Computed values

[N12] Hg4S2SeTe (Pmm2, orthorhombic): theoretical gap between filled and empty levels = 0.000 eV
[HLE17] NbW4S5Se5, Bi_{Se} (site 1 of 5) in a sheet, 1 in 10 (remark: doubtful): work function = 6.32 eV
[r²SCAN] ZrTa2Nb3 (P4/mmm, tetragonal): volume = 18.8 Å³/atom
[SevenNet-0 (machine-learned potential)] Fe3Co5Pd2 (P3m1): bulk modulus = 135 GPa
[r²SCAN] luzonite (Cu3AsS4), Pt_{Cu} (site 1 of 2), 1 in 12: density of states within about 0.4 eV of the Fermi level = 0.275 states/eV per atom
[GGA-PBEsol] RbFeSe2 (C2/c, monoclinic), neutral Va_{Fe}, 32-atom cell, from the pure elements: defect formation energy = 2.26 eV
[HSE] BaMnPF (P4/nmm, tetragonal): density of states within about 0.4 eV of the Fermi level = 0.249 states/eV per atom, spin polarisation near the Fermi level = 25.79 %, largest spin moment on one atom = 3.475 μB
[r²SCAN] Pd2Ni2AgIn5 (P3m1, trigonal), (11-20)-oriented surface, 4.4 Å film: density of states within about 0.2 eV of the Fermi level = 0.578 states/eV per atom